When one B atom on free-standing pristine hexagonal bilayer SiO2 (where it lands) is calculated with r2SCAN+rVV10, the theoretical gap between the highest occupied and lowest unoccupied states at Γ for a sheet supercell of 84 atoms is 2.11 eV. We ran r2SCAN + Boltzmann transport with a constant mean free path on orthorhombic SrPb (Cmcm) (r²SCAN geometry, c < a < b setting) (remark: not checked against measurements) and found that its Δρ$_⊥$/ρ$_0$ (orbital, averaged over three axes, Bλ = 100 T·nm) is 1.1 %, its Δρ$_⊥$/ρ$_0$ (orbital, averaged over three axes, Bλ = 1000 T·nm) is 38 %, its relative resistivity change from orbital motion in a longitudinal magnetic field, averaged over three axes at Bℓ = 100 T nm is 0.60 % and its relative resistivity change from orbital motion in a longitudinal magnetic field, averaged over three axes at Bℓ = 1000 T nm is 8.8 %.